Calculated properties

single quintuple layer of Al2Se2Te in the α-In2Se3 type with Se-Al-Se-Al-Te atomic sheets from the bottom, relaxed from a polar start, fourfold metal below and sixfold above | HSE06 on r²SCAN+rVV10 geometries (remark: not checked against measurements) | 2D electric polarization along the upward surface normal: -14.03 pC/m | out-of-plane electrostatic potential difference Δφ, vacuum above minus below: -1.585 V